Crystal; Method; Remark; Top optical phonon [cm-1]
CsCl-type PtAl; DFT (r2SCAN); without LO-TO splitting; 225